Simulation summary

crystal, space group, case, method, remark, result
zinc-blende SiGe, F-43m, -0.5% uniaxial strain along [110], DFT (PBEsol), -, energy relative to the unstrained structure 0.252 meV/atom; uniaxial tensile stress (negative in compression) -0.753 GPa
LaYMo2N6, Amm2, -1.5% biaxial strain in the (010) plane, r2SCAN meta-GGA, -, energy relative to the unstrained structure 4.477 meV/atom; average in-plane stress (tensile positive) -3.322 GPa
Hf2ZrSSe5, P3m1, -1% uniaxial strain along [11-20], r²SCAN+rVV10, -, energy relative to the unstrained structure 0.956 meV/atom; uniaxial tensile stress (negative in compression) -1.239 GPa
Ga5InBAs7, R3m, +3% uniaxial strain along [0001], r²SCAN+rVV10, -, energy relative to the unstrained structure 9.088 meV/atom; uniaxial tensile stress (negative in compression) 4.404 GPa
MoW3S3Se5, P3m1, -2% biaxial strain in the (0001) plane, rVV10, -, energy relative to the unstrained structure 11.99 meV/atom; average in-plane stress (tensile positive) -4.889 GPa
BaZnO2, Cmcm, -1.5% biaxial strain in the (001) plane, WC, -, energy relative to the unstrained structure 5.513 meV/atom; average in-plane stress (tensile positive) -3.844 GPa
ZrHfS4, P-3m1, "+2.25% biaxial strain in the (0001) plane, other dimensions held", MACE-MPA-0+D3(BJ) (machine-learned potential), -, energy relative to the unstrained structure 12.27 meV/atom; average in-plane stress (tensile positive) 3.745 GPa
smithsonite (ZnCO3), R-3c, "-3% biaxial strain in the (11-20) plane, other dimensions held", DFT (PBEsol), -, energy relative to the unstrained structure 16.68 meV/atom; average in-plane stress (tensile positive) -10.36 GPa
4H-ZnS, -, "+1% uniaxial strain along [0001], other dimensions held", r2SCAN meta-GGA, -, energy relative to the unstrained structure 0.764 meV/atom; uniaxial tensile stress (negative in compression) 1.461 GPa
Si, Ia-3, -1% biaxial strain in the (111) plane, DFT-LDA, -, energy relative to the unstrained structure 2.309 meV/atom; average in-plane stress (tensile positive) -2.052 GPa
PbLi2GeS4, I-42m, "+2.4% uniaxial strain along [001], other dimensions held", DFT-LDA, -, energy relative to the unstrained structure 2.225 meV/atom; uniaxial tensile stress (negative in compression) 1.445 GPa
4H hexagonal Ag, -, +1% biaxial strain in the (0001) plane, r²SCAN-L, doubtful, energy relative to the unstrained structure 1.819 meV/atom
Ti3HfSi2C6, P3m1, "+1.5% biaxial strain in the (0001) plane, other dimensions held", DFT-LDA, -, energy relative to the unstrained structure 7.048 meV/atom; average in-plane stress (tensile positive) 6.158 GPa
Pb3BaS4, Cmmm, +1.6% uniaxial strain along [010], DFT (PBEsol), -, energy relative to the unstrained structure 2.681 meV/atom; uniaxial tensile stress (negative in compression) 1.912 GPa
MgAl2O4 spinel, Fd-3m, +2.4% uniaxial strain along [111], MACE-MPA-0 (machine-learned potential), -, energy relative to the unstrained structure 5.750 meV/atom; uniaxial tensile stress (negative in compression) 7.908 GPa
AlAsO4, P3121, -0.75% biaxial strain in the (0001) plane, PET-OMat-S (machine-learned potential), -, energy relative to the unstrained structure 0.316 meV/atom; average in-plane stress (tensile positive) -0.465 GPa